## carbon (C) (Fd-3m), (111) surface plane, H-terminated 12.4 Å slab
r²SCAN results
ionization potential: 3.5 eV

## lead fluoride (PbF2) (Fm-3m), (111) surface plane, 13.8 Å thick layer
rSCAN results
remark: doubtful: it includes the strain energy of another functional's geometry
surface energy σ: 0.3 J/m^2

## Mo2S2SeTe (P3m1), neutral Se vacancy, 24-atom cell
rev-vdW-DF2 results
remark: doubtful
total magnetization of the cell: 0.121 μ_B
largest single-site spin moment (m_max): 0.037 μ_B

## Ge2SbGaTe5 (P3m1), Bi_Sb defect, on 1 of 4 sublattice sites
vdW-DF2 results
DOS near EF (about ±0.4 eV): 0.330 states/eV per atom

## (010) Ta2Mo2AsP3 surface (Cm), 8.3 Å thick layer
rev-vdW-DF2 results
WF: 4.9 eV

## SnGe3Si2N8 (Pm), Bi_Ge defect (site 1 of 3), on 1 of 6 sublattice sites
GGA-PBE results
substitution energy: 4.1 eV

## ScGa2Al3N6 (Cm)
r²SCAN results
remark: doubtful: it includes the strain energy of another functional's geometry
E_mix (ref. GaAlN2 and ScAlN2, both R3m): 12.44 meV atom⁻¹

## HfGeSi4N8 (Pm)
MACE-MPA-0+D3(BJ) (machine-learned potential) results
formation energy per atom: -1.1 eV atom⁻¹

## W2Mo (Cmme), (110) surface, 6.4 Å film
GGA-PBE results
remark: doubtful: it includes the strain energy of another functional's geometry
surface energy σ: 3.4 J/m^2

## ordered Ge0.2Si0.8 (R-3m), V_Si⁰ defect (site 2 of 4), 30-atom simulation cell, Ge-rich chemical potentials
GGA-PBE results
formation energy: 3.5 eV

## Sb2SeTe2, two-dimensional crystal
HSEsol results
ionization potential: 5.3 eV

## (010) Zn5S3SeTe surface (Imm2), 7.9 Å thick layer
HSEsol results
ionization potential: 5.8 eV

## (100) rutile vanadium dioxide surface, 11.3 Å thick layer
GGA-PBEsol results
remark: doubtful: differences from other cells or methods may come from unequal k-meshes, smearings or other settings
largest single-site spin moment (m_max): 0.975 μ_B

## Ti2N2ClBr (Pmm2), S_Br defect, on 1 of 4 sublattice sites
PBE+D3(BJ) results
substitution energy: 2.1 eV

## (100) Cs3BrI2 surface (Cmmm), 12.6 Å thick layer
GGA-PBEsol results
electron affinity χ: 1.4 eV

## Hf2GeSiO8 (I-4), Ta_Hf defect (site 1 of 2), on 1 of 4 sublattice sites
AM05 results
total magnetization of the cell: 0.999 μ_B
largest single-site spin moment (m_max): 0.672 μ_B